Calculations on F⁻-induced Si–N bond scission in the SiCN model cluster SiF3-N(CH3)SiH3 in water (1 M etchant, 3 more waters treated explicitly, associative channel) with PBE0-D3(BJ)/SMD//B3LYP-D4 (remark: this method missed its lab check; ωB97M-V's Si-N barriers are far below those from measured etch rates) yield a Gibbs energy of activation at 25 °C taken as the largest increase from the reactants or any preceding minimum of 38.4 kJ/mol and a decadic logarithm of the Eyring–Polanyi rate per bond in s⁻¹ at 25 °C with etchant at 1 mol dm⁻³ of 6.1. Calculations on H3PO4-mediated Ga–N bond scission in the GaN model cluster Ga(NH2)2(NH3)-NHGa(NH2)2(NH3) in water (3 extra explicit H2O, [etchant] = 1 M, incoming ligand coordinates to the metal first) with ωB97M-V/C-PCM//B3LYP-D4 (remark: this method missed its lab check; the metal has fewer neighbors than in many solids, so may react far more easily than its film; the metal may hold too few waters; ωB97M-V's barriers on metals are below measured ones; forms with a further bridge, which can be much lower, were left out) yield a Gibbs energy of activation at 25 °C taken as the largest increase from the reactants or any preceding minimum of 38.7 kJ/mol and a decadic logarithm of the Eyring–Polanyi rate per bond in s⁻¹ at 25 °C with etchant at 1 mol dm⁻³ of 6.0.